At the PBE level, a CuSr2O2Br2(100) slab (No. 139) (10.0 Å slab) shows an E_vac − EF of 3.73 eV.

According to SevenNet-0 (machine-learned potential), NbTa2C3 (No. 139) has a C44 of 91.99 GPa.

According to PBE+D3(BJ), a Nb_{Ti} center in MoTiS3Se (No. 156) (on 1 of 4 sublattice sites) has an energy of substitution of 0.56 eV.

According to PBE, a NiMoSi(110) slab (No. 216) (4.0 Å slab) has an E_surf of 1.71 J/m^2.

In the lab, undoped GaN (P63mc) shows a band gap of 3.4 eV (bulk). At the PBE+D3(BJ) level, a C_{N} center in GaN (No. 36) (biaxial ε∥ = +1.2% on (11-20), 6.25% C) shows a theoretical widest gap in the density of states around EF of 1.976 eV and a theoretical gap between the highest occupied and lowest unoccupied levels of 0.000 eV.

At the PBEsol level, LiCuZr4Sb6 (I-42m) shows a formation energy per atom of -0.55 eV per atom.

At the PBEsol level, an Al_{Mn} center in H4MnO2Cl2 (No. 12) (on 1 of 4 sublattice sites) (remark: not the ground state) shows a cell parameter a of 7.795 Å, a b-axis lattice constant of 8.244 Å, a lattice parameter c of 3.514 Å, a mean dopant–neighbour distance over the 2 closest atoms of 1.886 Å and a change in cell volume per atom of -4.245 %.

According to LDA, a Bi2Ni(001) slab (No. 12) (5.5 Å slab) has an E_vac − EF of 4.23 eV.

At the PBE level, dhcp Cu shows a mean density of states in a window of roughly ±0.4 eV centred on EF of 0.313 states/eV per atom.

As measured, ZnS (cubic, F-43m) has an electron affinity of 3.9 eV (298 K). According to HSEsol, a 4H-ZnS(10-10) slab (13.3 Å slab) has an electron affinity of 3.66 eV.

According to r2SCAN0, a cubic AlP(110) slab (7.7 Å slab) has a VBM depth below vacuum of 6.85 eV.

According to PBE+D3(BJ), GaAl5In6S6Se6 (No. 157) has an electron effective mass of 0.20 m_e.

According to PBE, Sn3Pt2 (No. 194) (remark: doubtful) has a mean density of states in a window of roughly ±0.4 eV centred on EF of 0.289 states/eV per atom.

At the rigid-ion Morse (force field) level, TiZr3O8 (No. 121) shows a volume per atom of 11.2 Å^3/atom.

According to LDA, PtTiSi2 (No. 31) (remark: doubtful: it includes the strain energy of another functional's geometry) has a formation energy per atom of -0.66 eV per atom.

According to PBE, an As_{Ge} center (site 1 of 2) in 4H-Ge (on 1 of 32 sublattice sites) (remark: doubtful) has an energy of substitution of 0.26 eV.

According to PBEsol, a neutral Rb interstitial in RbKTiCl6 (F-43m) (36-atom cell, from the pure elements) has a formation energy E_f of -1.02 eV.

At the PET-OMat-S (machine-learned potential) level, CoZrH3 (No. 63) shows a formation energy per atom of -0.43 eV per atom.

At the PBEsol level, a Pb_{Bi} center (site 1 of 2) in monoclinic BiBaO3 (No. 12) (dopant: Pb, 12.5%) shows a mean density of states in a window of roughly ±0.4 eV centred on EF of 0.122 states/eV per atom.

At the PBEsol level, a (11-20)-oriented film of PbTh (ca. 9 Å thick, outermost lead exchanged for indium) shows an E_vac − EF of 3.28 eV.

At the HSE06@PBE level, SnSi3C4 (No. 156) shows a theoretical minimum direct band gap of 3.592 eV.

At the r2SCAN level, a Bi_{Se} center in Rh2CuSe4 (No. 141) (on 1 of 16 sublattice sites) shows a cell parameter a of 7.323 Å, a lattice parameter c of 10.33 Å, a mean dopant–neighbour distance over the 4 closest atoms of 2.658 Å and a change in cell volume per atom of 1.243 %.

At the PBEsol level, a (110)-oriented film of MgAu (thickness ≈ 9 Å) shows an E_vac − EF of 4.10 eV.

At the WC level, Bi substituting for Te in FeTeS (Pmn21) (12.5% Bi) (remark: doubtful: the moment doesn't fit the electron count, so bands are partly filled on this k-mesh) shows a net spin magnetic moment per cell of 0.600 μ_B and a largest local spin magnetic moment μ_spin of 0.115 μ_B.